DFT results

According to the Bethe-Salpeter equation for an X-ray absorption spectrum (on r²SCAN's bands), K3GaF6 in Fm-3m has a F K-edge XANES first-peak cross section (BSE) of 0.56 Mb.